C2/m CuAl(001) on P4/nmm SnO(001)
functional: r2SCAN+rVV10 with HSE06 band edges
remark: this method failed a lab check: a barrier's change between two metals on one substrate
n-SBH: -0.300 eV
p-SBH: 0.543 eV

cubic TiN(100) contact to cubic PbTiO3(100)
functional: r2SCAN+rVV10 with HSE06 band edges
remark: this method failed a lab check: a barrier's change between two metals on one substrate
n-SBH: 0.195 eV
p-SBH: 2.51 eV

Pnma Cr3C2(001) on P43212 SiO2(001)
functional: r2SCAN+rVV10 with HSE06 band edges
remark: this method failed a lab check: a barrier's change between two metals on one substrate
n-SBH: 3.23 eV
p-SBH: 4.37 eV

hexagonal Mo2GaC(10-12) contact to tetragonal LaOCl(001)
functional: r2SCAN+rVV10 with HSE06 band edges
remark: this method failed a lab check: a barrier's change between two metals on one substrate
n-SBH: 1.30 eV
p-SBH: 4.30 eV

PtGa2/ZnSe(001) interface
functional: r2SCAN with HSE06 band edges
remark: this method failed a lab check: a barrier's change between two contacts on one III–V crystal; this method failed a lab check: a barrier's change between two nitrides or other such compounds on Si or Ge
n-SBH: 1.02 eV
p-SBH: 1.27 eV

Ag(111)/ZrO2-terminated BaZrO3(001) interface
functional: r2SCAN+rVV10 with HSE06 band edges
n-SBH: 1.80 eV

tetragonal TiAl(001) contact to tetragonal MgGeAs2(110)
functional: r2SCAN+rVV10 with HSE06 band edges
remark: this method failed a lab check: a barrier's change between two metals on one substrate
n-SBH: 0.641 eV
p-SBH: 0.872 eV

cubic TiN(100) contact to cubic Ca3PN(100)
functional: r2SCAN+rVV10 with HSE06 band edges
remark: this method failed a lab check: a barrier's change between two metals on one substrate
n-SBH: 0.613 eV
p-SBH: 1.01 eV